Calculated properties

1. film of tetragonal Nb3Si2(110) on cubic CaO(100), fit 2: r²SCAN+rVV10 shortest distance across 1.80 Å, interface dipole 3.17 eV
2. trigonal MgCl2(0001) deposited on tetragonal Si3Ge(112) [diamond structure (110)]: r²SCAN+rVV10 with HSE06 band edges valence offset (film less substrate) -3.86 eV, conduction offset (film less substrate) 2.31 eV
3. Pm-3m ScF3(110) on R3c BiFeO3(11-20): r²SCAN+rVV10 with HSE06 band edges valence offset (film less substrate) -3.78 eV, conduction offset (film less substrate) 1.63 eV
4. cubic CsF(110) deposited on orthorhombic Ca2SnO4(010): r²SCAN+rVV10 with HSE06 band edges valence offset (film less substrate) -2.15 eV, conduction offset (film less substrate) 0.717 eV
5. P42/mnm V8N(110) on P63/mmc K3Bi(10-11): r²SCAN+rVV10 shortest distance across 2.80 Å, interface dipole 2.39 eV
6. Pm-3m FeCo(110) on Pm-3m BaZrO3(110), fit 2: r²SCAN+rVV10 with HSE06 band edges (remark: this method failed a lab check: a barrier's change between two metals on one substrate) electron barrier 0.413 eV, hole barrier 4.27 eV
7. film of anti-ThCr2Si2-type La2BiO2(103) on cubic GaAs(110): r²SCAN+rVV10 shortest distance across 1.95 Å, interface dipole -1.22 eV
8. film of bcc K(100) on CsCl-type NdCd(100), fit 3: r²SCAN+rVV10 work of separation 0.867 J/m², shortest distance across 3.54 Å, contact potential -1.84 eV
9. Hf2InB in P63/mmc: DFT (r2SCAN) net moment 0.00 μB/atom
10. film of fcc Al(100) on cubic CoCr2O4(110): r²SCAN+rVV10 shortest distance across 1.77 Å, interface dipole -0.00619 eV
11. Al0.3125Ga0.6875As/ZnS0.3125Se0.5Te0.1875 on GaAs(110): HSE06 + SOC (remark: this method failed a lab check: barrier for electrons) electron barrier from the first layer into the second -0.233 eV
12. Fm-3m Cu(111) on P63/mmc Hf(0001), fit 4: r²SCAN+rVV10 work of separation 4.00 J/m², shortest distance across 2.58 Å, contact potential 0.460 eV